First-principles data

Neutral Cr_Si in CeCr2CSi2 (space group P4/mmm) (24-atom supercell, elemental reference states) was studied in PBEsol, where its E_form equals 2.22 eV.
Within PET-OMat-S (machine-learned potential), neutral v_P (site 1 of 2) in La6As2P3Se (space group P-1) (36-atom supercell, elemental reference states) is found to have an E_form of 3.57 eV.
Neutral v_Se (next to 1 Ag and 3 In) in AgIn4SbSe8 (space group R3m) (28-atom supercell, elemental reference states) was studied in PET-OMat-S (machine-learned potential), where its E_form equals 1.72 eV.
Neutral Rh_Sn (4-fold site) in SrRh2Sn2 (space group P4/nmm) (30-atom supercell, elemental reference states) was studied in PET-OMat-S (machine-learned potential), where its E_form equals 1.19 eV.
Neutral v_Ag (next to 2 Ag, 5 Al and 5 Zn) in Ag3Zn4Al4 (space group P-1) (33-atom supercell, elemental reference states) was studied in BEEF-vdW (remark: doubtful: it includes the strain energy of another functional's geometry), where its E_form equals 0.29 eV.
Neutral v_Pt (site 3 of 3) in Ti2RuPt5 (space group Pbam) (32-atom supercell, elemental reference states) was studied in PET-OMat-S (machine-learned potential), where its E_form equals 2.41 eV.
Neutral Au_Ag in Au6Ag2Ge (space group Cmmm) (27-atom supercell, elemental reference states) was studied in r2SCAN (remark: doubtful: the cells may differ in a second way, such as a distortion that only some of them made, so their differences needn't come from the stated change), where its E_form equals 0.01 eV.
A neutral Sn vacancy (site 2 of 3) in Sr2PdNi3Sn4 (space group P-4m2) (30-atom cell, from the pure elements) was studied in optB88-vdW (remark: doubtful: it includes the strain energy of another functional's geometry), where its E_form equals 2.10 eV.
Within r2SCAN, a neutral Ga vacancy in Ga2BAs3 (space group I-4m2) (54-atom cell, from the pure elements) (remark: doubtful) is found to have an E_form of 2.36 eV.
Neutral Sb_P (site 4 of 4) in In7P4Sb3 (space group P1) (28-atom supercell, elemental reference states) was studied in LDA (remark: doubtful: it includes the strain energy of another functional's geometry), where its E_form equals 0.07 eV.
Neutral Co_Ni (site 4 of 5) in Co3Ni5 (space group Pmm2) (32-atom cell, Co-rich growth conditions) was studied in PBEsol, where its E_form equals -0.05 eV.
Within SevenNet-0 (machine-learned potential), a neutral O interstitial in Zr8CN7 (space group P4/mmm) (32-atom cell, from the pure elements) is found to have an E_form of -0.31 eV.
A neutral K interstitial in K4Cu2AsSb (space group Amm2) (32-atom cell, from the pure elements) was studied in PET-OMat-S (machine-learned potential), where its E_form equals 1.40 eV.
Neutral v_Al in TiAlN (space group I-4m2) (30-atom supercell, elemental reference states) was studied in LDA (remark: doubtful: it includes the strain energy of another functional's geometry), where its E_form equals 1.26 eV.
Neutral v_Nb (site 3 of 4) in TaNb7N5 (space group Amm2) (26-atom supercell, elemental reference states) was studied in optPBE-vdW (remark: doubtful: it includes the strain energy of another functional's geometry), where its E_form equals 1.75 eV.
Within r2SCAN+SOC, neutral Pd_Pt in PtPdSi (space group Pnma) (24-atom supercell, elemental reference states) (remark: doubtful: it includes the strain energy of another functional's geometry) is found to have an E_form of 0.11 eV.